Simulation summary

compound	system	functional	remark	result
free-standing (101) slab of tetragonal (P42/nmc) HfO2 with 5 cation layers	hkl for a 3.6 × 3.6 × 5.2 Å cell, ε_biax = +3%, bare, symmetry enforced	r2SCAN+rVV10	not checked against measurements; keeps its phase only while its symmetry is held	effective coordination number in cation layer 1 (counted from the surface, mean of both faces) 5.4; effective coordination number in cation layer 2 (counted from the surface, mean of both faces) 6.4; effective coordination number in cation layer 3 (counted from the surface, mean of both faces) 6.4
free-standing (112) slab of tetragonal (P42/nmc) ZrO2 with 8 cation layers	3 O removed from each face of the 37 Å² slab cell with 2 F added for each one, indexed using cell edges of 3.6, 3.6 and 5.2 Å	r2SCAN+rVV10	not checked against measurements; it may have no barrier to the lower form; only metastable	effective coordination number in cation layer 1 (counted from the surface, mean of both faces) 5.7; effective coordination number in cation layer 2 (counted from the surface, mean of both faces) 6.8; effective coordination number in cation layer 3 (counted from the surface, mean of both faces) 7.2; effective coordination number in cation layer 4 (counted from the surface, mean of both faces) 6.1
unsupported (100) nanosheet comprising 6 cationic layers of orthorhombic Pbcn-Hf0.5Zr0.5O2	Miller indices referred to a 4.9 × 5.7 × 5.2 Å cell, alternating Hf and Zr planes, clean surface	r2SCAN+rVV10	not checked against measurements	effective coordination number in cation layer 1 (counted from the surface, mean of both faces) 4.7; effective coordination number in cation layer 2 (counted from the surface, mean of both faces) 5.9; effective coordination number in cation layer 3 (counted from the surface, mean of both faces) 5.9